Calculated properties

Ti3CAs in Cmcm by r²SCAN → average Bader volume of Ti 10.6 Å3, average Bader volume of C 13.7 Å3, average Bader volume of As 22.9 Å3
C15H18N2O3 in P21 by r2SCAN+rVV10 → average Bader volume of C 9.3 Å3, average Bader volume of H 6.1 Å3, average Bader volume of O 17.6 Å3, average Bader volume of N 13.5 Å3
trigonal Gd2SnI2 in P-3m1 by r2SCAN+rVV10 → average Bader volume of Gd 19.8 Å3, average Bader volume of Sn 41.7 Å3, average Bader volume of I 48.8 Å3
P4S5 in P21 by r2SCAN+rVV10 → average Bader volume of P 18.1 Å3, average Bader volume of S 28.4 Å3